DFT results

1. LaCuO3 [Ama2]: WC (remark: doubtful: it includes the strain energy of another functional's geometry) E_form -2.09 eV/atom
2. CdSiBr6 [#148]: DFT-PBEsol Debye temperature (elastic) 190.3 K
3. Ga2InBN4 [#160]: DFT-HSE06 mean atomic volume 11.0 Å3/atom
4. Ga3InP2Sb2 [#35]: DFT-HSE06 calculated direct gap E_g,dir 0.517 eV
5. tungsten carbide [#129]: BEEF-vdW E_form 0.24 eV/atom [experimental value: WC (P-6m2): formation enthalpy = -40.166 kJ/mol (298 K)]
6. Pt6Rh2CoSc3 [#12]: DFT-r2SCAN a 9.664 Å, b 5.577 Å, lattice parameter c 6.826 Å, density 14.18 g/cm^3, average nearest-neighbor distance 2.748 Å, interaxial angle β in the conventional cell 90.06 °
7. CoEuGe3 [#107]: DFT-PBEsol a 4.242 Å, lattice parameter c 9.765 Å, density 8.105 g/cm^3, average nearest-neighbor distance 2.435 Å [experimental value: a = 4.345, c = 9.953 Å (BaNiSn3 type)]
8. SnPu3 [#99], +1.5% biaxial strain in (100), no Poisson relaxation: DFT-r2SCAN average DOS within approximately ±0.4 eV of the Fermi level 1.837 states/eV per atom, energy difference ΔE with respect to the unstrained lattice 2.955 meV atom⁻¹, half-trace of the in-plane stress tensor (compression negative) 1.478 GPa
9. Ti3IrCo2 [P-3m1], +3% uniaxial strain along [1-100]: MACE-MPA-0 (machine-learned potential) mean atomic volume 14.1 Å3/atom
10. NiPdFeMn [#47], under 3 GPa pressure: MACE-MPA-0 (machine-learned potential) mean atomic volume 12.9 Å3/atom
11. Ta3BC3 [#44]: DFT-HSE06 mean atomic volume 10.4 Å3/atom
12. SiGe2 [#70]: DFT-PBEsol mean atomic volume 17.4 Å3/atom
13. ZnCdBeSe3 [#44], [010] axis strained uniaxially by -2.4%: DFT-r2SCAN mean atomic volume 22.4 Å3/atom
14. PbTaBa2O6 [#123]: DFT-PBEsol lowest optical-branch frequency at the BZ center (negative for an imaginary mode) -148.3 cm-1
15. TiFeIr6 [P-6m2]: SevenNet-0 (machine-learned potential) (remark: not the ground state) incompressibility 299 GPa
16. Ir2ScHf [#131]: WC average DOS within approximately ±0.4 eV of the Fermi level 0.701 states/eV per atom
17. MnUSr2O6 [#225]: DFT-PBEsol net magnetic moment μ 0.50 Bohr magnetons per atom
18. neptunium [#129], +3.6% biaxial strain in (001), no Poisson relaxation: DFT-PBEsol average DOS within approximately ±0.2 eV of the Fermi level 2.722 states/eV per atom, mean magnitude of the group velocity on the Fermi surface 1.767 10⁵ m/s, energy difference ΔE with respect to the unstrained lattice 80.86 meV atom⁻¹, half-trace of the in-plane stress tensor (compression negative) 17.86 GPa
19. Ir6CoRu [#123], under 5 GPa pressure: DFT-r2SCAN a 3.785 Å, lattice parameter c 7.571 Å, density 20.11 g/cm^3, average nearest-neighbor distance 2.668 Å, d_min(Co–first shell) 2.665 Å, maximum first-shell bond length around cobalt 2.676 Å
20. HfTi3P2 [I4mm]: DFT-r2SCAN average DOS within approximately ±0.2 eV of the Fermi level 0.502 states/eV per atom, G_VRH 89.19 GPa, Hill Young's modulus E_H 226.1 GPa, C11 241.8 GPa, C12 132.8 GPa, C13 97.04 GPa
21. CuAg2NiO4 [#10], (001) in-plane biaxial strain of +0.5%: DFT-PBEsol (remark: doubtful) mean atomic volume 11.5 Å3/atom
22. InRh2Pu2 [#127], sheared by +4.5% between the [110] and [001] axes: DFT (LDA) net magnetic moment μ 1.93 Bohr magnetons per atom
23. CrPd4Au3 [I4/mmm], no spin: r²SCAN-L mean atomic volume 15.8 Å3/atom
24. PbSi3CGe3 [#156]: PET-OMAD-S (machine-learned potential) (remark: without LO-TO splitting) highest phonon wavenumber at q = 0 (without LO–TO splitting) 711 cm-1
25. MgO4 [#10]: DFT-PBEsol (remark: without LO-TO splitting) highest phonon wavenumber at q = 0 (without LO–TO splitting) 1514 cm-1
26. CuRuSc2 [#225]: DFT-r2SCAN average DOS within approximately ±0.2 eV of the Fermi level 0.533 states/eV per atom, mean magnitude of the group velocity on the Fermi surface 5.689 10⁵ m/s
27. Ca4Zr3O10 [I4/mmm]: DFT-r2SCAN density 4.112 g/cm^3, average nearest-neighbor distance 2.164 Å, a 4.111 Å, lattice parameter c 28.38 Å, average first-shell bond length around the Ca site 2.849 Å
28. Al2Ga2N3P [#160], (0001) in-plane biaxial strain of -0.5%: DFT-r2SCAN average DOS within approximately ±0.2 eV of the Fermi level 0.077 states/eV per atom, energy difference ΔE with respect to the unstrained lattice 0.719 meV atom⁻¹, half-trace of the in-plane stress tensor (compression negative) -1.737 GPa
29. Hg4Se3Te [R3m], -2% biaxial strain in the (0001) plane: CHGNet 0.3.0 (machine-learned potential) mean atomic volume 32.1 Å3/atom
30. Sc2TeS [#160], (10-10) in-plane biaxial strain of +1%: DFT-r2SCAN (remark: doubtful: the k-mesh, or the interpolation on it, may be too coarse) average DOS within approximately ±0.2 eV of the Fermi level 0.225 states/eV per atom, mean magnitude of the group velocity on the Fermi surface 2.743 10⁵ m/s
31. RhFeTi4 [#123]: DFT-HSE06 average DOS within approximately ±0.2 eV of the Fermi level 0.490 states/eV per atom
32. Au2Sb3 [#194]: PET-OMat-S (machine-learned potential) mean atomic volume 25.6 Å3/atom